Simulation summary

unsupported (101) nanosheet comprising 8 cationic layers of orthorhombic Pca21-ZrO2, unpassivated film, in-plane lattice biaxially strained by -3%, c is the polar axis, surface names follow its pre-relaxation polarization by r²SCAN+rVV10 (remark: not checked against measurements; the film left that phase as it relaxed, and what it became depends on the search; the k-mesh can miss a band edge) → ionization energy (IE) of the surface toward which the polarization points 6.09 eV, E_vac − E_VBM at the negative polar surface 6.09 eV, E_vac − E_CBM at the positive polar face 2.71 eV, Eea (negatively polarised face) 2.71 eV, calculated VBM–CBM gap (counting any surface states) 3.4 eV
unsupported (010) nanosheet comprising 5 cationic layers of orthorhombic Pca21-HfO2, polar axis along c, clean surfaces by one-shot HSE06 on r²SCAN+rVV10 orbitals and geometries (remark: not checked against measurements; it may have no barrier to the lower form; only metastable; the k-mesh can miss a band edge) → ionisation potential referenced to the higher of the two faces' vacuum levels 8.18 eV, lower of the two faces' vacuum levels minus the valence band edge energy 8.12 eV, electron affinity (EA) at the higher-vacuum-level face 2.92 eV, electron affinity of the surface with the lower vacuum level 2.85 eV, calculated VBM–CBM gap (counting any surface states) 5.3 eV
a free-standing (0001) film of 8 cation layers cut from layered hexagonal (P63/mmc) GaN, indexed on a 3.3 × 3.3 × 4.7 Å cell, bare by one-shot HSE06 on r²SCAN+rVV10 orbitals and geometries (remark: this method missed its lab check; the k-mesh can miss a band edge) → bulk-referenced ionization potential (average of the two surfaces) 5.46 eV
free-standing HfO2 slab (parent phase: tetragonal P42/nmc, orientation: (101), cation layers: 6), indexed on a 3.6 × 3.6 × 5.2 Å cell, bare, doped with 1 Zr for Hf per 45 Å² cell, dopants in the middle layers by r²SCAN+rVV10 (remark: not checked against measurements; the doped film is only metastable; the k-mesh can miss a band edge) → IP (average of both sides) 7.16 eV, χ (mean of both faces) 2.52 eV, calculated VBM–CBM gap (counting any surface states) 4.6 eV
freestanding anatase (I41/amd) TiO2 (001) slab with 6 cation layers, 2×2 cell, with 1 × (3 O replaced by 2 N) on each face per 57 Å² cell by one-shot HSE06 on r²SCAN+rVV10 orbitals and geometries (remark: this method missed its lab check; the k-mesh can miss a band edge) → bulk-referenced ionization potential (average of the two surfaces) 7.97 eV
a free-standing (001) film of 6 cation layers cut from α-PbO2-type (Pbcn) SnO2, indexed on a 4.7 × 5.7 × 5.2 Å cell, bare by r²SCAN+rVV10 (remark: not checked against measurements; the k-mesh can miss a band edge) → IP (average of both sides) 7.55 eV, χ (mean of both faces) 6.41 eV, calculated VBM–CBM gap (counting any surface states) 1.1 eV
isolated ZnO(110) slab of 10 cation planes built from the B1 (Fm-3m) phase, bare surfaces by one-shot HSE06 on r²SCAN+rVV10 orbitals and geometries (remark: not checked against measurements; the k-mesh can miss a band edge) → IP (average of both sides) 6.29 eV, χ (mean of both faces) 4.48 eV, calculated VBM–CBM gap (counting any surface states) 1.8 eV
a free-standing (11-20) film of 5 cation layers cut from α (corundum, R-3c) Al2O3, indexed on a 4.8 × 4.8 × 13.0 Å cell, bare by r²SCAN+rVV10 (remark: the same calculation in HSE06 missed its lab check; the k-mesh can miss a band edge) → bulk-referenced ionization potential (average of the two surfaces) 8.84 eV